Task: estimate the DFT-r2SCAN result for the (0 4 1) facet of orthorhombic LaLuWB6 in #55.
Answer: surface energy σ 2.1 J/m²

Q: What does DFT-r2SCAN give for the (0001) facet of hexagonal Mg2TiB6 in #191?
A: The surface energy σ is 1.9 J/m².